Simulation summary

rev-vdW-DF2 predicts that the saddle-point configuration for an inward N hop at the (Ni,Si)-terminated NiSi(010) surface (b<a<c, 1.7 N/nm², between the preferred site no deeper than 2.15 Å and the preferred site at 2.15–4.3 Å depth) (remark: the saddle leads to a state with a displaced host atom) has a wavenumber ν̃ of the lower of two localised N modes across the path in a static lattice of 512 1/cm and a N vibrational frequency (higher of two transverse modes, frozen lattice) of 758 1/cm.

LAK on r2SCAN geometries gives an O atom (bonded to 1 Ga and 2 Zn; 3.31 Å from the defect) at an O vacancy (charge 0; the missing O was bonded to 3 Ga and 1 Zn; nearest metals Ga at 1.4 Å, Ga at 1.8 Å, Ga at 2.4 Å, Zn at 2.5 Å and Ga at 3.7 Å) in amorphous multicomponent oxide with In, Ga and Zn cations in a mole ratio of 1:4:1 (remark: such values missed their lab check; a learned potential made the glass) a C_Q (e²qQ/h) of ¹⁷O of 4.42 MHz.

GGA-PBEsol gives grain boundary diffusion of Cl along the Σ5 (210)[001] symmetric tilt grain boundary in fcc Ag (remark: the same calculation in r2SCAN missed its lab check) a relative stability of substitutional Cl (energy above the lowest-energy Cl state there) of 0.00 eV, an energy of the Cl–vacancy pair on the Ag lattice sites above the Cl ground-state configuration there of 0.13 eV and an excess energy of interstitial or interstitialcy Cl over the most favorable Cl state there of 0.37 eV.

r2SCAN+rVV10 on rescaled r2SCAN geometries predicts that helium trapped by the carbon vacancy in WC in No. 187 (He coordination: 4 W + 1 C) (remark: not checked against measurements) has an interstitial He–vacancy binding energy without zero-point correction (positive = attractive) of 1.40 eV and a He–vacancy binding energy (relative to interstitial He, positive for attraction, with r2SCAN ZPE correction) of 1.44 eV.

harmonic transition-state theory on RPBE//rev-vdW-DF2 gives the reaction Rh(EtCp)(cod)* → Rh(cyclo[C(CHCH3)CHCHCHCH])(cod)* + H* on Rh(211) (cod: 1,5-cyclooctadiene) a log₁₀ of the surface reaction probability per collision from the gas phase at 300 °C of -13.7.

r2SCAN with half a core hole predicts that an O atom (neighbours Ga at 1.88 Å (which has 4 O), Ga at 2.00 Å (4 O), Zn at 2.12 Å (5 O), In at 2.29 Å (5 O)) in amorphous multicomponent oxide with In, Ga and Zn cations in a mole ratio of 1:3:2 (non-defective cell, melt-quench realization 6, spectrum broadened by 1 eV, photon energies calibrated using the experimental ZnO peak) (remark: such values missed their lab check; a learned potential made the glass) has a X-ray absorption onset E_onset at the O K edge (0.25 Mb criterion) of 532.40 eV, an O K-edge XAS intensity-weighted average energy (IWAE, 528–548 eV) of 538.70 eV, an oxygen K-edge absorption peak energy (1st of 2 peaks) of 536.6 eV and a hν at the 2nd of 2 O K-edge absorption maxima of 539.3 eV.

HISS predicts that substitutional zinc (Zn_Hf) near the interface in an amorphous HfO2-on-InGaZnO4 stack, both layers amorphous (2.6 Å deep into the amorphous HfO2 from interface 2, 6-fold coordinated by O, Fermi level at a-InGaZnO4 VBM, hcp Zn and hcp Hf as references) (remark: one site in one model; includes a wider rearrangement of the stack; a hybrid's energy for a metal is a doubtful reference; not checked against measurements) has a defect formation energy in charge state 0 of 9.33 eV.

HSE06 on r2SCAN geometries predicts that an O atom (bonded to 1 Ga and 3 Zn; 2.95 Å from the defect) at an O vacancy holding one H (charge +1; as H on metal; the missing O was bonded to 2 Ga and 1 Zn; nearest metals Zn at 1.9 Å, Ga at 2.0 Å, Ga at 3.1 Å, Zn at 3.3 Å and Zn at 3.5 Å) in amorphous gallium zinc oxide with an atomic Ga:Zn ratio of 1:1 (remark: such values missed their lab check; a learned potential made the glass) has a C_Q (e²qQ/h) of ¹⁷O of -2.44 MHz.

r2SCAN-D4/SMD//B3LYP-D4 gives the aqueous reaction H2O + Sc(OH)2(OScCl2(H2O))(H2O) → ScCl2(OH)(H2O) + Sc(OH)3(H2O) (undissociated molecules at 1 mol/L in pure water, no explicit solvent) (remark: checked against only a few measurements) a change in Gibbs energy on reaction at 25 °C of 37.8 kJ mol⁻¹.

HSE predicts that a Ti vacancy defect (VTi) in anatase (TiO2) (total magnetic moment 1 μB for q = -1 and 0 μB for q = -2, metastable configuration at q = -1) (remark: one charge is never the lowest (negative U); such values missed their lab check) has a Franck–Condon shift d_FC in charge state -1, from the geometry of charge state -2 of 1.67 eV, a Huang–Rhys factor S for relaxation in charge state -1 from the geometry of charge state -2 of 53, an effective phonon frequency ħΩ for charge state -1 in the -1/-2 configuration coordinate diagram of 28 meV, a Franck–Condon shift d_FC in charge state -2, from the geometry of charge state -1 of 1.93 eV, a Huang–Rhys factor S for relaxation in charge state -2 from the geometry of charge state -1 of 36 and an effective phonon frequency ħΩ for charge state -2 in the -1/-2 configuration coordinate diagram of 50 meV.

PBEsol on r2SCAN geometries predicts that migration of the vanadium interstitial in NbSi2 in No. 180 (remark: not checked against measurements) has a migration energy for three-dimensional diffusion of 1.06 eV and a solution energy at the highest saddle point, relative to bulk V of 4.51 eV.

r2SCAN ΔSCF on r2SCAN+rVV10 geometries predicts that a C atom (in C4H10Ga; bonded to 2 H, C and Ga; one of 2 alike) of reacted GaEt3 (split into C4H10ClGa (with Cl from the slab, on Cl) and C2H5 (on Ge)) on Si0.5Ge0.5(100)-(2×1):Cl with one Cl per dimer atom (0.82 nm⁻² coverage) (remark: not checked against measurements; one random arrangement of the alloy; other products may be lower) has a core-level C 1s binding-energy shift relative to C bonded to 2 H, C and Ga in gaseous GaEt3 of -0.36 eV, an initial-state contribution to the C 1s core-level shift relative to C bonded to 2 H, C and Ga in gas-phase GaEt3 of 1.06 eV and a final-state (screening) part of the C 1s shift (relative to C bonded to 2 H, C and Ga in gaseous GaEt3) of -1.42 eV.

harmonic transition-state theory on rev-vdW-DF2 predicts that the elementary step CH3OH* → CH2OH* + H* on C2H5-covered Ru(0001) with 5.9 preadsorbed C2H5 per nm² (slab cell with a surface area of 1.02 nm²) (remark: this method missed its lab check on clean surfaces' barriers; the barrier may be too high, as the path starts above the reactants' lowest state) has a log10 k_f(200 °C) in s⁻¹ of 0.7, a log10 k_f(300 °C) in s⁻¹ of 2.6, a log10 k_f(400 °C) in s⁻¹ of 4.0, a base-10 logarithm of the per-site reverse rate constant in s⁻¹ at 300 °C and unit coverages of 5.9 and a log10 of the reactive sticking coefficient at 300 °C, neglecting site blocking by the layer of -10.3.

HSE06 on r2SCAN geometries gives an In atom (bonded to 5 O; 2.61 Å from the defect) at an O vacancy with two H 3.6 and 3.9 Å away (charge +2; as one H on metal and a hydroxyl; the missing O was bonded to 1 In and 3 Zn; the metals nearest to the vacant site are Zn at 1.7 Å, Zn at 2.2 Å, Zn at 2.2 Å, In at 2.5 Å and Zn at 3.0 Å) in amorphous multicomponent oxide with In, Ga and Zn cations in a mole ratio of 2:1:3 (remark: such values missed their lab check, which had only other elements; a learned potential made the glass) a quadrupole coupling constant C_Q of ¹¹⁵In of -232 MHz.

transition-state theory on r2SCAN+rVV10 predicts that the etch step (*O)3Si(OH) + HF(g) + H2O(g) → (*O)3SiF + H2O(g) + H2O(g) (HF replacing OH, with H2O as the proton's relay) on a-SiO2 slab with a trimethylsilyloxy surface density of 2.1/nm² and a surface OH density of 2.1/nm² (four-coordinate Si site, Si-O = 1.60/1.61/1.62/1.65 Å in the initial state, 1.62 Å bond dissociates, 1.45 nm² periodic cell) (remark: this method missed its lab check on barriers; one patch of a glass that a learned potential made; one site of one small amorphous model; the products lie above the transition state) has a log10(k/s⁻¹) for barrier crossing from the adsorbed state at 25 °C of -0.5, a log10(k/s⁻¹) for barrier crossing from the adsorbed state at 250 °C of 4.5 and a log10(k/s⁻¹) for barrier crossing from the adsorbed state at 600 °C of 7.1.

harmonic transition-state theory on r2SCAN+rVV10//rev-vdW-DF2 gives the reaction CH3C(CH2)CH2* → tmm* + H* on Al/Ru-terminated RuAl(110) (tmm: trimethylenemethane) (remark: the same calculation in rev-vdW-DF2 missed its lab check on barriers; a stray imaginary mode, so a lower structure may lie near; the slab's lower magnetic state isn't used) a log10 k_f(200 °C) in s⁻¹ of 7.9, a log10 k_f(300 °C) in s⁻¹ of 8.9, a log10 k_f(400 °C) in s⁻¹ of 9.6 and a base-10 logarithm of the per-site reverse rate constant in s⁻¹ at 300 °C and unit coverages of 6.5.

r2SCAN+rVV10 gives the reaction Cu* + Cl* + en(g) → Cu vacancy + CuCl(en)(g) (en = ethylenediamine) at a top Cu atom (originally bonded to 3 Cl) on CuCl(110) (1.60 nm² cell) (remark: not checked against measurements; the whole slab distorted, so it may not be the real surface) an overall ΔE per removed atom of 0.81 eV.

rev-vdW-DF2//r2SCAN+rVV10 predicts that the etch step (*Sb)2GaF → the surface without it + GaF(g) (GaF leaving; once the site has reacted with 1 HF) on (110)-oriented GaSb with a clean surface (1.58 nm² slab cell) (remark: not checked against measurements; a lower path may exist; it's only for a move to another site; the saddle may be that of another motion) has an activation energy barrier of 1.39 eV, an E_a,rev (from the adsorbed products) of 1.18 eV and a max_(i<j) (E_j − E_i) along the reaction path, including desorption of 1.39 eV.

r2SCAN+rVV10 gives a shorted FeCAP made of (001)-oriented Pca21 Hf0.5Zr0.5O2 and (100)-oriented, oxygen-terminated RuO2 electrodes (8 cation planes thick, ordered alloy, rutile RuO2 strained to fit the film, abrupt single-domain model, polarization counted from cubic fluorite, with 1/2 O added for each outermost cation at its top interface) (remark: not checked against measurements) an energy per unit area for upward polarization relative to downward of -0.67 J/m2 and a first-order estimate of the voltage applied to the top electrode for equal stability of both polarities of 0.79 V.

r2SCAN+rVV10 predicts that the reaction GaMe3 → GaMe2* + Me* (dissociative adsorption) on bare monoclinic-phase HfO2(-111) (A_cell = 1.31 nm²) has a highest occupied level of the slab relative to the vacuum level before the reaction of -6.86 eV, an E_LUMO − E_vac of the slab before reaction of -2.34 eV and a change in the cell's outward dipole with the products adsorbed, from the surface before the step of -0.09 e Å.

DD-PBE0 gives amorphous gallium zinc oxide (2:1 Ga:Zn) with one O replaced by N (on a threefold-coordinated O site with Ga (1.83, 1.84 Å) and Zn (2.02 Å) neighbors in the pristine host) (remark: a learned potential made the glass; not checked against measurements, and a related check on crystals missed; one site in one model) an O vacancy filling energy relative to ½N2 (q = 0 empty, q = -1 filled, E_F at the CBM, negative if exothermic) of -0.59 eV and an O vacancy filling energy relative to ½N2 (q = +2 empty, q = -1 filled, E_F at the CBM, negative if exothermic) of -3.13 eV.

rev-vdW-DF2 gives the reaction Ir(MeCp)(chd)(g) + 6 NH3(g) → Ir(s) + C6H6(g) + 6 HCN(g) + 21/2 H2(g) (chd: 1,3-cyclohexadiene) (remark: this method missed its lab check, putting depositions too far uphill) an E_elec(products) − E_elec(reactants) of 12.05 eV, a reaction free energy at 200 °C with each gas at 1 bar of 2.87 eV, a reaction free energy at 300 °C with each gas at 1 bar of 1.46 eV and a reaction free energy at 400 °C with each gas at 1 bar of 0.03 eV.

HSE06 ΔSCF on r2SCAN geometries gives an O atom (neighbours Zn at 1.97 Å (which has 4 O), Zn at 2.05 Å (4 O), Zn at 2.07 Å (5 O), In at 2.10 Å (6 O)) in amorphous indium zinc oxide with an atomic In:Zn ratio of 1:2 (melt-quench model no. 5, without defects) (remark: not checked against measurements; a learned potential made the glass) an O 1s binding energy relative to the average for oxygen in the defect-free film of -0.30 eV.

r2SCAN+rVV10 gives the reaction NH3(g) + C2H5* → NH2* + C2H6(g) (exchange with a surface group; the molecule's H atom bonds to the surface group's C atom, and the rest of the molecule stays on the surface) at a surface Ga atom on otherwise adsorbate-free GaN(11-20) surface (N-H at a neighbouring site, 1.14 nm² periodic surface cell) (remark: not checked against measurements; the barrier may be largely the molecule's release from another site) a saddle-point energy relative to the separated reactants of 0.04 eV and an activation energy of the reverse reaction starting from the adsorbed products of 0.26 eV.

HSE predicts that Na on Ca's site next to interstitial F in CaF2 in Fm-3m (in its lowest form at each charge) (remark: not checked against measurements) has a ΔE^f (q = 0, hydrostatic, ΔV/V_0 = -1.5%) of 104 meV, a ΔE^f (q = 0, hydrostatic, ΔV/V_0 = +1.5%) of -105 meV, a formation energy relative to the unstrained crystal at -2% biaxial strain in the (001) plane, most stable orientation, defect charge 0 of 175 meV, a formation energy relative to the unstrained crystal at +2% biaxial strain in the (001) plane, most stable orientation, defect charge 0 of -224 meV, a ΔE_form (-1% strain, uniaxial stress ∥ [110], q = 0, most stable orientation) of 19 meV and a ΔE_form (+1% strain, uniaxial stress ∥ [110], q = 0, most stable orientation) of -34 meV.

ωB97M-V//ωB97X-D3(BJ) gives the gas-phase reaction WCl5 + SiH3OH → W(OSiH3)Cl4 + HCl (second reactant: a molecular model of a lone silanol, in its smallest model; surface modeled: silica) (remark: not checked against measurements; strong spin-orbit coupling is left out) a ΔH‡(298 K) relative to separated reactants on the doublet surface of -7.8 kJ mol⁻¹.

ωB97M-V/C-PCM//B3LYP-D4 gives the oxidation of the Ge–Ge bond in the germanium cluster model Ge(OH)2F–GeH3 by peracetic acid in aqueous solution (3 extra explicit H2O, [etchant] = 1 M, multistep oxidation pathway) (remark: this method missed its lab check; the change with temperature is unreliable; probably too high, as this functional overestimates saddles with a long O-O bond; ωB97M-V's barriers for Ge and SiGe are far above those from measured etch rates) a log10 of the per-bond transition state theory rate in s⁻¹ at 80 °C in 1 M etchant of -3.7.

ωB97X-D3(BJ) predicts that RuH2(O)F2 + H2 → RuH3(O)F + HF (gas-phase protonolysis) (remark: a species has a lower, rearranged form) has an entropy of reaction at 298 K and 1 bar of 23.0 J/(mol K) and a ΔZPE_rxn of 11.9 kJ mol⁻¹.

harmonic transition-state theory on r2SCAN+rVV10//rev-vdW-DF2 predicts that the reaction of adsorbed NH2 with adsorbed O to form adsorbed NH and adsorbed OH on the Si-terminated (110) facet of Mo5Si3 (remark: the same calculation in rev-vdW-DF2 missed its lab check on barriers) has a lg(k_f/s⁻¹) at 200 °C, site-normalised, unit coverages of -6.4, a lg(k_f/s⁻¹) at 300 °C, site-normalised, unit coverages of -3.0, a lg(k_f/s⁻¹) at 400 °C, site-normalised, unit coverages of -0.6 and a base-10 logarithm of the per-site reverse rate constant in s⁻¹ at 300 °C and unit coverages of 1.2.

ωB97M-V//r2SCAN+rVV10 predicts that the etch step (*Ge)2(*GeH)Ge(SH) + HF(g) → (*Ge)(*GeH)GeF(SH) + *GeH (HF breaking the Ge-Ge back bond) on Ge(100)-(2×1) with one SH and one H on each dimer, all SH on the same side of the dimer row (one Ge atom whose starting neighbours are S at 2.26, Ge at 2.45, Ge at 2.46 and Ge at 2.50 Å, A = 1.28 nm²) (remark: not checked against measurements) has a pre-reaction adsorption energy, negative for a bound state of -0.47 eV, a reaction energy relative to the separated reactants of 0.44 eV and a product energy relative to the isolated reactants, at the most favourable site found of 0.20 eV.

HSE predicts that near-interfacial C-site Si in the SiO2/4H-SiC(11-20) system (interface 1, 3.8 Å deep in SiC (4H polytype), site with Si coordination number 4) (remark: one site in one model; this method missed its lab check) has a (+1/0) charge transition level above the VBM of 4H-SiC of 0.29 eV, a +1/0 defect level measured down from the conduction-band bottom of 4H-SiC of 2.85 eV, a (+1/0) charge transition level above the VBM of amorphous SiO2 of 2.68 eV and a (+1/0) charge transition level below the CBM of amorphous SiO2 of 4.79 eV.

HSE predicts that an In vacancy near the interface of Al2O3 on As-terminated In0.5Ga0.5As(001) (8.4 Å into the In0.5Ga0.5As from interface 2, the lower As-terminated (001) face of In0.5Ga0.5As against Al2O3, at a site bonded to 4 As, Fermi level at the VBM of In0.5Ga0.5As, against tetragonal In) (remark: one site in one model; the defect moves or rebonds away from this site; not converged with the cell's size; a hybrid's energy for a metal is a doubtful reference; not checked against measurements) has a defect formation energy in charge state +1 of 2.86 eV.